We ran vdW-DF-cx on a neutral In-on-As antisite (site 2 of 3) in In8N3As5 [Pmm2] (32-atom cell, from the pure elements) (remark: doubtful: it includes the strain energy of another functional's geometry) and found that its formation energy E_f is 1.79 eV.
When orthorhombic Mn2CoNi3Au2N [Fmm2] is calculated with PBEsol, the heat of formation is -0.06 eV per atom.
We ran r²SCAN on a neutral Nb-on-Al antisite defect (site 3 of 6) in monoclinic Ta2NbNi3Al6 [Cm] (relative to the pure elements, supercell of 36 atoms) and found that its formation energy E_f is -0.21 eV.
When a (1 1 0) slab of CrB-type YGe [Cmcm] (film thickness 7.9 Å) is calculated with r²SCAN, the surface energy γ is 1.64 J/m2.
We ran r²SCAN on a (11-20)-cut slab of LaAuCu2 (~9 Å thick, indexed on the ordered crystal's axes, outermost Au replaced by Zn) (remark: doubtful) and found that its density of states within about 0.2 eV of the Fermi energy is 0.736 states/eV per atom.
When triclinic Cd4P7Te [P1] (near pair) is calculated with HSE06, the computed largest eigenvalue gap in the neighborhood of the Fermi level is 1.571 eV and the computed energy of the lowest unoccupied state relative to the highest occupied state is 1.571 eV.
When Se substituting for N (next to 1 Al and 3 Ga) in Ga3AlN2P2 [P3m1] (1 in 8) is calculated with PBEsol, the energy of substitution is 0.49 eV.
We ran PBEsol on the (0001) surface of La8Ir3 [R-3] (8.1 Å film) and found that its E_vac − E_F is 2.36 eV.